Zn3CdSi4As8 (C2, no. 5) | DFT-HSE06 | mean atomic volume 22.2 Å³/atom
Be2Si2NAs3 (C2, no. 5) | MS-PBEl | mean atomic volume 15.8 Å³/atom
Ga5Ge (Cmmm) | PET-MAD-S 1.6 (machine-learned potential) | mean atomic volume 18.0 Å³/atom
Zr5Ga3 (I4/mcm, no. 140) | DFT-r2SCAN | mean atomic volume 20.0 Å³/atom
CaGa2Sn (P4/mmm, no. 123) | PET-MAD-S 1.6 (machine-learned potential) | mean atomic volume 22.2 Å³/atom
Sn2HgS3 (I4/mmm, no. 139) | DFT-PBEsol | mean atomic volume 22.4 Å³/atom
ScNb2O6 (P2_1/c, no. 14) | SevenNet-l3i5 (machine-learned potential) | mean atomic volume 12.3 Å³/atom
Au3Sn2Sb2 (C2/m, no. 12) | SevenNet-0 (machine-learned potential) | mean atomic volume 25.3 Å³/atom